## amorphous multicomponent oxide with In, Ga and Zn cations in a mole ratio of 4:2:3, Ga atom (bonded to 5 O; 3.70 Å from the defect) at interstitial H (charge -1; as H on metal; nearest metals In at 1.8 Å, In at 2.2 Å, Zn at 2.4 Å, In at 2.5 Å and In at 3.1 Å)
r2SCAN results
remark: not checked against measurements; a learned potential made the glass; usually not the lowest form at this charge; without the cell's charged background, about 0.2 eV higher per unit of positive charge; with the core hole its sign may differ
initial-state Ga 1s binding-energy shift (relative to its element's mean in the defect-free film): 0.24 eV
initial-state Ga 1s binding-energy shift (relative to the same atom without the defect): -0.02 eV

## Ti [P63/mmc], I2 stacking fault on (0001), in a short supercell
r2SCAN results
remark: this method missed its lab check on alloys
fault energy: 345 mJ/m²

## OH-passivated 4H-SiC(0001) (one Si–OH bond per topmost Si), MoO2Cl2 adsorbed, 0.98 nm² supercell, gas pressure 10 Pa
transition-state theory on optB88-vdW//r2SCAN+rVV10 results
remark: not checked against measurements; on the hexagonally stacked one of this polytype's two terraces
log10 of the equilibrium fractional coverage by the intact molecule, ignoring reactions (250 °C): -8.6

## Sn on W's site in amorphous W4N, mean over sites
RPBE on r2SCAN geometries results
remark: not checked against measurements; a learned potential made the glass
substitution energy (against bulk Sn and bulk W): 1.18 eV

## unsupported (001) thin film of brookite-phase TiO$_2$ with 7 cation layers, indexed with a = 9.2 Å, b = 5.4 Å, c = 5.1 Å, no adsorbates
one-shot HSE06 on r2SCAN+rVV10 orbitals and geometries results
remark: not checked against measurements
surface energy (mean of both faces): 0.94 J/m²

## amorphous InGaZnO$_4$ (a-InGaZnO$_4$), O atom (bonded to 2 In, 1 Ga and 1 Zn; to 2 In and 2 Ga without the defect; 2.80 Å from the defect) at an O vacancy holding one H (charge -1; as H on metal; the missing O was bonded to 1 In and 2 Ga; nearest metals Ga at 1.5 Å, Zn at 1.6 Å, Zn at 2.3 Å, Ga at 2.5 Å and Ga at 3.0 Å)
r2SCAN results
remark: not checked against measurements; a learned potential made the glass; metals trap two of the electrons, and in HSE06 such forms are almost never as stable as charge +1; without the cell's charged background, about 0.2 eV higher per unit of positive charge; with the core hole its sign may differ
initial-state O 1s binding-energy shift (relative to its element's mean in the defect-free film): 0.42 eV
initial-state O 1s binding-energy shift (relative to the same atom without the defect): 0.43 eV

## Re(0001) with 3.8 Cl/nm² on the terrace, etch step *ReCl3 + *Cl → ReCl4(g) (the Re is an adatom, and takes Cl from the terrace), 1.05 nm² slab cell
r2SCAN+rVV10 results
remark: the open-shell product is less sure
zero-point correction to the reaction energy (to the separated products): -0.04 eV

## gas-phase dissociation Li(dmae) → Li + dmae, dmae: 2-dimethylaminoethoxo
r2SCAN-D4//ωB97X-D3(BJ) results
remark: not checked against measurements
bond dissociation energy at 0 K: 3.80 eV